Simulation summary

Task: estimate the harmonic transition-state theory on optB88-vdW//rev-vdW-DF2 result for *SiCl2CH2CHCH2 → *SiClCH2CHCH2 + *Cl on the Ni/Si-terminated NiSi(111) facet (remark: the same calculation in rev-vdW-DF2 missed its lab check on barriers).
Answer: lg(k$_{fwd}$/s⁻¹) at 200 °C 11.2, lg(k$_{fwd}$/s⁻¹) at 300 °C 11.5 and lg(k$_{fwd}$/s⁻¹) at 400 °C 11.7

Task: estimate the rev-vdW-DF2 result for RuO$_{3}$/Ru(10$\bar{1}$5) (remark: this method missed its lab check).
Answer: surface binding energy of the adsorbate, E$_{b}$ (negative if bound) -6.37 eV and formation energy relative to Ru(s), H$_{2}$O(g) and H$_{2}$(g) -0.31 eV

Task: estimate the one-shot HSE06 on r²SCAN+rVV10 orbitals and geometries result for a substrate-free Hf$_{0.5}$Zr$_{0.5}$O$_{2}$ film with a thickness of 3 cation layers, cut parallel to the (001) plane of the polar Pca21 crystal (spontaneous polarization along c, Hf and Zr on alternating atomic planes, 1 F⁻ per 26 Å² added at the positive surface with an equal number of O exchanged for F at the negative one) (remark: not checked against measurements; the k-mesh can miss a band edge).
Answer: electron affinity (EA) based on the bulk conduction band edge, on the face with positive polarisation charge 1.75 eV and electron affinity (EA) based on the bulk conduction band edge, on the face with negative polarisation charge 3.08 eV

Q: What does r²SCAN+rVV10 give for the reaction Te (adatom) + Si (top layer) → Te (top layer) + Si (adatom) (incorporation of an adatom) on clean Si(001) 2×1 (2.36 nm² simulation cell) (remark: not checked against measurements)?
A: The incorporation energy (negative if favorable) is 0.42 eV.

Task: estimate the DD-PBE0 on HSE06 geometries result for the point defect $\mathrm{P_{Si}}$ in beta-Si$_{3}$N$_{4}$ (No. 176) (charge 0, spin 1/2, about C1 symmetry, nucleus: N with 1 P at 1.67 Å and 2 Si at 1.74 to 1.76 Å, 1.67 Å from the atom with the most spin) (remark: this charge is never the stable one).
Answer: a$_{iso}$(¹⁴N) 64.6 MHz, ¹⁴N anisotropic hyperfine constant b (A∥ = a + 2b) 3.35 MHz, ¹⁴N nuclear quadrupole coupling constant -2.50 MHz and N↑ − N↓ in the atom's Voronoi cell 0.096 electrons

Task: estimate the HSE06 on r²SCAN geometries result for a Ga atom (bonded to 4 O; 2.84 Å from the defect) at an O vacancy (charge 0; the missing O was bonded to 1 In, 1 Ga and 1 Zn; nearest metals Ga at 1.5 Å, Zn at 1.7 Å, In at 2.1 Å, Ga at 2.8 Å and Ga at 3.3 Å) in low-density a-InGaZnO$_{4}$ model with ρ = 5.53 g·cm⁻³ (remark: such values missed their lab check; a learned potential made the glass).
Answer: NQCC C_Q for Ga-71 15.6 MHz

Q: What does rev-vdW-DF2 give for CH$_{3}$C(O)$_{2}$CHC(CH$_{3}$)O* → acac* + O* on the Cu(111) surface (acac: acetylacetonate) (remark: not checked against measurements)?
A: The surface reaction energy ΔE, each adsorbate in its own cell is -0.29 eV.

Task: estimate the r²SCAN+rVV10 result for the reaction AlCl3(PMe3)* + PMe3(g) → AlCl3(PMe3)2* at a top Al atom (originally bonded to 3 O) on bare α-Al2O3(0001) (1.37 nm² cell) (remark: not checked against measurements; a state may be metastable).
Answer: ΔE$_{uptake}$ of the ligand -0.28 eV

Task: estimate the ωB97M-V//ωB97X-D3(BJ) result for the gas-phase ion-pair formation e⁻ + SiH2(OtBu) → SiH2⁻ + OtBu⁺ (rearranged) + e⁻ (remark: not checked against measurements).
Answer: thermochemical reaction threshold ΔE(0 K) 8.48 eV

Q: What does ωB97M-V/SMD//B3LYP-D4 give for the wet-etch step in which aqueous HF cleaves the Si-H bond on silicon (modeled as the cluster SiH$_{2}$(SiH$_{3}$)-H) (direct reaction in 1 M etchant without forming an adduct, 3 extra explicit solvent waters) (remark: this method missed its lab check)?
A: The gas-phase electronic energy component of the Gibbs free energy of activation at 25 °C is 68.2 kJ/mol, the solvation contribution to the Gibbs free energy of activation (implicit solvent, 25 °C) is -23.0 kJ/mol, the ZPE correction to the activation free energy at 25 °C is -1.2 kJ/mol, the ΔH‡_thermal (25 °C, excl. ZPE) is -0.1 kJ/mol and the entropic contribution (−TΔS‡) to the Gibbs free energy of activation at 25 °C is 45.6 kJ/mol.

Q: What does HSE06-D3(BJ)//r²SCAN+rVV10 give for the reaction In* + 3 F* + 2 H(Me2amd)(g) → In vacancy + InF(Me2amd)2(g) + 2 HF(g) (Me2amd = N,N'-dimethylacetamidinate) at a top In atom (originally bonded to 3 O and 3 F) on fluorinated In$_{2}$O$_{3}$(111) surface of the bixbyite phase at a F coverage of 3.4 nm⁻² (in-plane supercell area: 1.78 nm2) (remark: r2SCAN+rVV10 missed its lab check on which materials etch)?
A: The energy of the overall reaction per atom removed is 5.25 eV.

Q: What does DD-PBE0 on HSE06 geometries give for O on N's site in wurtzite AlN (P63mc) (charge 0, spin 1/2, about Cs symmetry, nucleus: Al with 4 N at 1.87 to 1.90 Å, 3.12 Å from the atom with the most spin, mean of 2 alike) (remark: this charge is never the stable one; the isotropic part lacks core polarization)?
A: The isotropic component of the aluminum-27 hyperfine interaction is 32.3 MHz and the b(²⁷Al) = (A$_{∥}$ − A$_{iso}$)/2 is 1.59 MHz.

Task: estimate the HSE06 on r²SCAN+rVV10 geometries result for Mg dopant on the Zr site at the 180° (010) domain wall in orthorhombic Pca2_1 ZrO$_{2}$ (defect at (0, 0, 0) of the nonpolar prototype cell, charge state -2, one per 54 Å² of a Pbca-type wall that reverses the tetragonal pattern, keeps polar-layer registry and moves with O crossing the cation plane) (remark: not checked against measurements; uncorrected for its images' field, which can attract the wall).
Answer: barrier to the wall stepping through the defect in the more favorable direction 0.867 eV, energy barrier for the domain wall to step through the defect in the harder direction 0.906 eV, overall barrier to wall passage through the defect, lower-barrier direction 0.870 eV and highest overall energy barrier for domain-wall motion past the defect in the harder direction 0.906 eV

Task: estimate the r²SCAN-D4/SMD//B3LYP-D4 result for the wet-etch step in which aqueous HF cleaves the Si-H bond of SiGe (modeled as the cluster Si(GeH$_{3}$)(OH)$_{2}$-H) (3 additional explicit water molecules, 1 M etchant, associative mechanism) (remark: this method missed its lab check).
Answer: Gibbs energy change ΔG for forming the prereaction complex from the separated reactants at 25 °C 13.4 kJ/mol, first transition-state Gibbs energy referenced to infinitely separated reactants (silicon–fluorine bond formation and 2 hydrogen transfers, 25 °C) 42.7 kJ/mol, relative Gibbs energy of the intermediate adduct (25 °C, separated reactants taken as zero) 41.3 kJ/mol, free energy of the second transition state (Si–H bond breaking and hydrogen transfer) with respect to the isolated reactants at 25 °C 46.0 kJ/mol and ΔG of the product complex vs. separated reactants (25 °C) -92.9 kJ/mol

Q: What does PBEsol on rescaled r²SCAN geometries give for NbP (No. 109) (remark: not checked against measurements)?
A: The bulk ballistic conductance per unit area along [11$\bar{1}$] at 300 K is 0.0384 ×10¹⁵ S/m².

Q: What does PBE0-D3(BJ)//ωB97X-D3(BJ) give for dissociative electron ionisation of an isolated PF$_{5}$ molecule into PF$_{4}$⁺, atomic fluorine and 2 outgoing electrons (remark: not checked against measurements)?
A: The thermochemical reaction threshold ΔE(0 K) is 13.06 eV.